r²SCAN, from the optical spectrum gives CsAu2Sn2 (C2/m) a plasma energy of the free electrons of 3.66 eV.
hybrid DFT (HSE06) predicts that AgCuZnSnTe4 (I-4) has a calculated least direct gap of 0.43 eV.
DFT (r2SCAN) predicts that Hf3TaAl2C2(10-11) surface (P3m1) has a surface energy of 2.24 J/m2.
DFT (r2SCAN) predicts that Li2CaSiO4 (I-42m) has a largest coupling of a longitudinal thickness vibration of 4.9 %, a largest longitudinal piezoelectric strain coefficient of 7.3 pC/N, a largest longitudinal piezoelectric stress coefficient of 0.89 C/m², a largest transverse coefficient e31,f of a clamped film of 1.42 C/m², a largest longitudinal piezoelectric voltage coefficient of 79.6 mV m/N and a largest harvesting figure e31,f²/ε of 18.9 GPa.
r²SCAN+U+rVV10 gives HoCrTeO6(10-12) surface (P-31c) a surface energy of 1.56 J/m2.
Meep, on r²SCAN+U with the gap of HSE06 gives K2Mn3(HPO3)4 (R-3m) a wire-grid extinction ratio at 193 nm of 0.5 dB and a wire-grid transmittance at 193 nm of 93 %.
DFT (r2SCAN) predicts that the (101) surface of Na2Ga2GeS6 (Fdd2) has a surface energy of 0.39 J/m2.
HSE06+D3 gives La3AlTe6 (Cmc21) a calculated band gap of 1.60 eV.
r²SCAN, from the optical spectrum gives Ir3Te2Se6 (R-3) a plasma energy of the free electrons of 2.36 eV.
full matrix elements in PBEsol, on HSE06's bands gives Cu2Al2TeSe3 (C2) a hole mobility from full matrix elements of 150 cm²/(V s).
r²SCANh predicts that TlSmTe2 (R-3m) (remark: 4f moments left out) has a net moment of 0.00 μB/atom.
derived from AMSET without the carriers' screening of phonons (r²SCAN's bands fitted to HSE06's, with spin-orbit coupling), and from the phonons' Boltzmann equation (r²SCAN+rVV10) predicts that Mg3HgTe4 (I-42m) (temperature: 300) has a peak figure of merit with holes at 900 K for the lattice scaled from 300 K of 1.00.
DFT (r2SCAN) gives Zn2SiTe4 (I-4) a bulk modulus of 37 GPa.
DFT (r2SCAN) gives the (011) surface of W2CoB2 (Immm) (no spin) a work function of 4.53 eV.
r²SCAN+rVV10 with the gap of HSE06, with independent particles gives SiAs4Se8 (F-43m) a film's extinction coefficient k at 193 nm of 2.12 and a film's refractive index n at 193 nm of 1.17.
hybrid DFT (HSE06) gives La2B4O9 (P-1) an energy of formation of -3.00 eV/atom.